Computed values

## NbZrSi2As2 (space group P4mm), at the lattice parameters of TiNbSi2As2
MS1 results
average DOS within approximately ±0.2 eV of the Fermi level: 0.252 states/eV per atom

## Ti2SiGe (space group Cmmm)
rSCAN results
average DOS within approximately ±0.2 eV of the Fermi level: 0.538 states/eV per atom
mean Fermi velocity ⟨v_F⟩: 3.577 10⁵ m/s

## FeCoScGe2 (space group I-4m2), -2.25% equibiaxial strain in (001), other strain components zero
DFT-LDA results
average DOS within approximately ±0.2 eV of the Fermi level: 0.677 states/eV per atom
strain energy E_s: 17.66 meV/atom
mean biaxial stress (tension positive): -8.756 GPa

## Hf2B (space group R-3m)
HSE12s results
average DOS within approximately ±0.2 eV of the Fermi level: 0.449 states/eV per atom

## GeSi3C6 (space group Cm), at 10 GPa
r2SCAN meta-GGA results
average DOS within approximately ±0.2 eV of the Fermi level: 0.139 states/eV per atom

## Ag3Sn (space group Pmm2)
r2SCAN meta-GGA results
remark: doubtful: the k-mesh, or the interpolation on it, may be too coarse
average DOS within approximately ±0.2 eV of the Fermi level: 0.268 states/eV per atom

## YBa2O4 (space group I4/mmm), at the lattice parameters of Ba2InO4
r²SCAN+SOC results
average DOS within approximately ±0.2 eV of the Fermi level: 1.011 states/eV per atom

## Al2CuPtIr2 (space group C2)
DFT (PBEsol) results
average DOS within approximately ±0.2 eV of the Fermi level: 0.466 states/eV per atom
polycrystalline shear modulus in the Voigt-Reuss-Hill approximation: 107.4 GPa
Hill-averaged Young's modulus: 279.6 GPa
polarization-averaged intraband plasma energy: 5.586 eV
ρ × λ (directional average): 9.931 10⁻¹⁶ Ω m²
Poisson's ratio (Hill): 0.302

## MnTi3Mo2 (space group R-3m)
DFT (PBEsol) results
average DOS within approximately ±0.2 eV of the Fermi level: 1.022 states/eV per atom
polycrystalline shear modulus in the Voigt-Reuss-Hill approximation: 65.16 GPa
Hill-averaged Young's modulus: 174.6 GPa
elastic stiffness constant C11: 264.4 GPa
elastic stiffness constant C12: 97.70 GPa
elastic stiffness constant C13: 165.2 GPa

## Al4TaTi3 (space group C2)
DFT (PBEsol) results
remark: doubtful: the average over energy may be far from the value at the Fermi level itself, and can even change the other way
average DOS within approximately ±0.2 eV of the Fermi level: 0.762 states/eV per atom

## A15 AuV3 (space group Pm-3n)
r2SCAN meta-GGA results
average DOS within approximately ±0.2 eV of the Fermi level: 1.627 states/eV per atom

## PtIr5 (space group Cmmm)
DFT (PBEsol) results
average DOS within approximately ±0.2 eV of the Fermi level: 1.018 states/eV per atom
polycrystalline shear modulus in the Voigt-Reuss-Hill approximation: 210.9 GPa
Hill-averaged Young's modulus: 531.2 GPa
Poisson's ratio (Hill): 0.259
v_L (polycrystal): 5.369 km s⁻¹
polycrystalline transverse sound velocity: 3.061 km s⁻¹

## Ga2Mg6N (space group Fm-3m)
r²SCAN+SOC results
average DOS within approximately ±0.2 eV of the Fermi level: 0.411 states/eV per atom

## Sr2Pd3 (space group Immm)
PBEsol+SOC results
average DOS within approximately ±0.2 eV of the Fermi level: 0.357 states/eV per atom

## SnPt5Si (space group P4/mmm)
r²SCAN+SOC results
average DOS within approximately ±0.2 eV of the Fermi level: 0.154 states/eV per atom

## YCaSb (space group P4/nmm), at the lattice parameters of CaScSb
rMS-RPBEl results
average DOS within approximately ±0.2 eV of the Fermi level: 0.749 states/eV per atom

## Mn2FeNi (space group Pmm2)
LAK results
average DOS within approximately ±0.2 eV of the Fermi level: 1.073 states/eV per atom
mean Fermi velocity ⟨v_F⟩: 2.219 10⁵ m/s

## GaAgSc (space group P-6m2), +1.5% strain along [1-100], no Poisson relaxation
mBEEF results
average DOS within approximately ±0.2 eV of the Fermi level: 0.673 states/eV per atom
mean Fermi velocity ⟨v_F⟩: 4.525 10⁵ m/s
strain energy E_s: 2.873 meV/atom
tension-positive uniaxial stress: 3.074 GPa

## SnTaBa2O6 (space group P4/mmm), under an applied pressure of 8 GPa
DFT (PBEsol) results
average DOS within approximately ±0.2 eV of the Fermi level: 0.270 states/eV per atom

## LaCuSi (space group P63/mmc)
DFT (PBEsol) results
average DOS within approximately ±0.2 eV of the Fermi level: 0.550 states/eV per atom

## GaInCa2N2 (space group P4mm), under an applied pressure of 3 GPa
AM05 results
average DOS within approximately ±0.2 eV of the Fermi level: 0.138 states/eV per atom

## Al5N4P (space group Imm2)
DFT (PBEsol) results
average DOS within approximately ±0.2 eV of the Fermi level: 0.092 states/eV per atom
polycrystalline shear modulus in the Voigt-Reuss-Hill approximation: 84.44 GPa
Hill-averaged Young's modulus: 215.8 GPa
Poisson's ratio (Hill): 0.278
theoretical Vickers hardness (H_v, empirical model): 12.75 GPa
v_L (polycrystal): 9.430 km s⁻¹

## Mo3Ta4 (space group I4/mmm)
WC results
average DOS within approximately ±0.2 eV of the Fermi level: 0.781 states/eV per atom

## Cu2NiSr (space group R3m)
r2SCAN meta-GGA results
average DOS within approximately ±0.2 eV of the Fermi level: 0.454 states/eV per atom
mean Fermi velocity ⟨v_F⟩: 5.499 10⁵ m/s
polarization-averaged intraband plasma energy: 4.945 eV
ω_p (basal plane): 5.567 eV
c-axis Drude plasma frequency: 3.375 eV
ρ × λ (directional average): 13.75 10⁻¹⁶ Ω m²

## In3HfN4 (space group Pm-3m), biaxially strained by +0.8% in the (110) plane
HSE06 hybrid DFT results
average DOS within approximately ±0.2 eV of the Fermi level: 0.242 states/eV per atom
strain energy E_s: 1.065 meV/atom
mean biaxial stress (tension positive): 1.725 GPa

## CdI2-type ZrTe2, +3% strain along [11-20], no Poisson relaxation
HSE06+D3(BJ) results
average DOS within approximately ±0.2 eV of the Fermi level: 0.186 states/eV per atom
mean Fermi velocity ⟨v_F⟩: 4.751 10⁵ m/s
strain energy E_s: 6.458 meV/atom
tension-positive uniaxial stress: 2.452 GPa

## Ru3NbN4 (space group Pm-3m)
DFT-LDA results
average DOS within approximately ±0.2 eV of the Fermi level: 1.054 states/eV per atom

## MoNbTa2P4 (space group Pmm2)
rMS-RPBEl results
average DOS within approximately ±0.2 eV of the Fermi level: 0.345 states/eV per atom

## Al2Ti5 (space group C2/m), under an applied pressure of 12 GPa
SCAN+rVV10 results
remark: doubtful: the average over energy may be far from the value at the Fermi level itself, and can even change the other way
average DOS within approximately ±0.2 eV of the Fermi level: 0.918 states/eV per atom

## CrHfWN3 (space group P3m1)
r2SCAN meta-GGA results
average DOS within approximately ±0.2 eV of the Fermi level: 0.428 states/eV per atom

## BiZnTi (space group I4/mmm)
HISS+SOC results
average DOS within approximately ±0.2 eV of the Fermi level: 0.416 states/eV per atom

## VCu2TeS3 (space group Cm), +1.5% equibiaxial strain in (001), other strain components zero
revTPSS results
average DOS within approximately ±0.2 eV of the Fermi level: 0.562 states/eV per atom